amorphous In-Ga-Zn oxide (In:Ga:Zn = 4:1:1), O atom (bonded to 2 In, 1 Ga and 1 Zn; 2.58 Å from the defect) at interstitial H (charge -1; as H on metal; nearest metals Zn at 1.7 Å, In at 2.1 Å, Ga at 2.2 Å, In at 3.2 Å and In at 3.7 Å); r2SCAN (remark: not checked against measurements; a learned potential made the glass; usually not the lowest form at this charge; includes a lasting rearrangement of the glass; without the cell's charged background, about 0.2 eV higher per unit of positive charge; with the core hole its sign may differ); initial-state O 1s binding-energy shift (relative to its element's mean in the defect-free film) 0.43 eV; initial-state O 1s binding-energy shift (relative to the same atom without the defect) 0.06 eV
an isolated pair of neutral He and Ru atoms, lowest electronic state found, spin-unrestricted; scalar-relativistic Hartree-Fock (remark: unlike r2SCAN's); net number of unpaired spins (0.07 Å apart) 2; net number of unpaired spins (0.1 Å apart) 2; net number of unpaired spins (0.2 Å apart) 2; net number of unpaired spins (1.4 Å apart) 4; net number of unpaired spins (1.5 Å apart) 4; net number of unpaired spins (1.6 Å apart) 4
fcc Cu(100) with 7.8 H atoms per nm², deposited at random and annealed, mean of 2 samples, 102 Å² surface cell; LAK + Boltzmann transport (remark: the same calculation in r2SCAN missed its lab check; the samples are probably one ordered structure); diffuseness 1 - p of electron scattering (share of drift momentum lost, 0 if specular) 0.749; added resistivity times thickness per surface of a thick film 8.54 μΩ cm nm
h-BN (space group P63/mmc), Ru on B's site; DD-RSH-CAM; zero phonon line (hole capture at charge -1) 4.26 eV; relaxation energy (hole capture at charge -1) 0.89 eV; mean phonon energy (hole capture at charge -1) 89 meV; classical barrier to nonradiative capture (hole capture at charge -1) 3.20 eV; emission peak if radiative (hole capture at charge -1) 3.37 eV; emission width at 300 K (hole capture at charge -1) 0.68 eV
zirconium(III) nitride (ZrN) (space group Fm-3m), freestanding 0.66-nm-thick (111)-oriented thin film, atomic layers: 5, termination: Zr on both faces; r2SCAN (remark: magnetic here, unlike the bulk, perhaps spuriously); relaxed interlayer spacing (layers 1 and 2 from the top) 1.310 Å; relaxed interlayer spacing (layers 2 and 3 from the top) 1.311 Å; relaxed interlayer spacing (layers 3 and 4 from the top) 1.311 Å
wurtzite-structure AlN with 50% of its cation sites occupied by Y, fully relaxed, single Al<sub>24</sub>Y<sub>24</sub>N<sub>48</sub> SQS; r2SCAN; static permittivity perpendicular to c (at fixed strain) 11.65; static permittivity along c (at fixed strain) 16.35
the reaction MoCpCl* → Mo(Cp)* + Cl* on Mo(110); rev-vdW-DF2; Mo-Cl distance in the transition state (breaking bond) 2.95 Å; magnitude of the transition state's imaginary frequency (rigid slab) 115 cm-1; net Bader charge on the adsorbate in the transition state -1.61 e; zero-point correction to the forward barrier -0.01 eV
AlCl3 on the Al-terminated (100) surface of RuAl; detailed balance with unit sticking on RPBE//rev-vdW-DF2 (remark: the same calculation in rev-vdW-DF2 missed its lab check on binding energies); log10 of the desorption rate constant in s⁻¹ (200 °C) 0.0; log10 of the desorption rate constant in s⁻¹ (300 °C) 2.9; log10 of the desorption rate constant in s⁻¹ (400 °C) 4.9
the reaction Rh(acac)(CO)2* → Rh(CH3C(O)CHC(CH2)O)(CO)2* + H* on Rh(111), acac: acetylacetonate; harmonic transition-state theory on r2SCAN+rVV10//rev-vdW-DF2 (remark: the same calculation in rev-vdW-DF2 missed its lab check on barriers; the slab's lower magnetic state isn't used); log10 of the forward rate constant in s⁻¹ (200 °C) 10.7; log10 of the forward rate constant in s⁻¹ (300 °C) 11.1; log10 of the forward rate constant in s⁻¹ (400 °C) 11.4; log10 of the backward rate constant in s⁻¹ (300 °C, per site at unit coverages) 5.7; log10 of the reaction probability per collision from the gas (300 °C) 0.0
amorphous In-Ga-Zn oxide (In:Ga:Zn = 3:1:1), O atom (bonded to 2 In and 1 Ga; 3.55 Å from the defect) at an O vacancy holding one H (charge -1; as H on metal; the missing O was bonded to 2 In and 2 Zn; nearest metals Ga at 1.6 Å, In at 1.6 Å, Zn at 2.1 Å, Ga at 3.2 Å and Zn at 3.4 Å); r2SCAN (remark: such values missed their lab check; a learned potential made the glass; it may ionize in a larger cell; metals trap two of the electrons, and in HSE06 such forms are almost never as stable as charge +1); quadrupole coupling C_Q of ¹⁷O 5.34 MHz; field-gradient asymmetry η 0.71
T-phase (P42/nmc) HfO<sub>2</sub> (100) film with 8 layers of metal ions and vacuum on both sides, hkl in the 3.6 × 3.6 × 5.2 Å cell setting, O → 2 Cl substitution at a coverage of 1 per 37 Å² on each surface; r2SCAN+rVV10 (remark: not checked against measurements; it may have no barrier to the lower form; only metastable; the k-mesh can miss a band edge); electron affinity (from the bulk band edge, mean of both faces) 4.00 eV
platinum (Pt) (space group Fm-3m), free-standing [100] NW (diameter 0.86 nm), 15 atoms per unit cell, T = 300 K, transport along the wire axis, projected onto atomic spheres; PBEsol (remark: another spin state competes; very sensitive to the Fermi level); share of the ballistic conductance (on the undercoordinated atoms) 82.0 %
α-cristobalite SiO<sub>2</sub>(101) surface with 4.9 single silanol groups per nm², C atom (in C8H12HfNO2; bonded to 3 H and N; one of 2 alike) of the adsorbed product of the step O-Hf(C5H5)(NMe2)2* + HCOOH → O-Hf(C5H5)(NMe2)(O2CH)* + HNMe2 (earlier: HfCp(NMe2)3 binds at O-H and loses NMe2 as HNMe2), areal coverage of 0.61 per square nanometer; PBEsol ΔSCF on r2SCAN+rVV10 geometries (remark: not checked against measurements; the product may have lower forms); core-level C 1s binding-energy shift (relative to C bonded to 3 H and N in gaseous HfCp(NMe2)3) 0.11 eV
TiAlN<sub>2</sub> (space group I4<sub>1</sub>/amd), vacancy-mediated migration of Cu, ordered alloy, substitutional on the N site, paired with a N vacancy; optB86b-vdW on r2SCAN geometries (remark: the same calculation in r2SCAN missed its lab check); activation energy of diffusion at a fixed vacancy concentration 2.65 eV
alpha-aluminum(III) oxide (space group R-3c), C substitutional on O (CO), charge state -2, free-carrier scattering neglected, defect concentration 1 × 10²⁰ cm⁻³, directionally averaged; PBEsol (partly with r2SCAN force constants) + T-matrix and Boltzmann transport (remark: the same calculation in r2SCAN missed its lab check on dopants that give free carriers; the defect's scattering is probably a little low; the change in the bonds probably reaches beyond the atoms calculated); reduction of the lattice thermal conductivity at 300 K 14 %; added thermal resistivity at 300 K 4.3 m K/kW
Si(001)-(2×1)-Cl surface, reaction PH3(g) + Cl* → PH2* + HCl(g) (exchange with a surface group; the two bonds swap partners) at a surface Ge atom next to Si, 2.36 nm² surface cell; r2SCAN+rVV10 (remark: not checked against measurements; includes a rearrangement after desorption); desorption energy of the gaseous product -0.24 eV